Calculated properties

Crystal	Case	Method	⟨d_NN⟩ [Å]	min. Te–1NN distance [Å]	Maximum distance from Te to its first-shell neighbors [Å]
tetradymite Bi2STe2	shear strain of +2.25% between the [1-100] and [0001] directions	HSE06+D3	3.001	3.014	3.019